Computed values

α-quartz silica, Cr-for-Si substitution (Cr_Si), charge -1, spin 3/2, about C2 symmetry, nucleus: O with 1 Si at 1.58 Å and 1 Cr at 1.83 Å, 1.83 Å from the atom with the most spin, mean of 2 alike / DD-PBE0 on HSE06 geometries / isotropic part of the ¹⁷O hyperfine tensor: 1.98 MHz / ¹⁷O axial hyperfine parameter b with A∥ = a + 2b: 1.72 MHz / ¹⁷O quadrupole coupling constant: -4.05 MHz / spin density integrated over the atom's Voronoi cell: 0.041 electrons
monoclinic hafnia in P2_1/c, Sc-for-Hf substitution (Sc_Hf), charge 0, spin 1/2, about C1 symmetry, nucleus: O with 2 Hf at 2.14 to 2.23 Å and 1 Sc at 2.19 Å, with the most spin / PBEsol on HSE06 geometries (remark: a lower, rearranged state exists) / isotropic part of the ¹⁷O hyperfine tensor: -18.0 MHz / ¹⁷O axial hyperfine parameter b with A∥ = a + 2b: -71.4 MHz / ¹⁷O quadrupole coupling constant: -7.62 MHz / spin density integrated over the atom's Voronoi cell: 0.490 electrons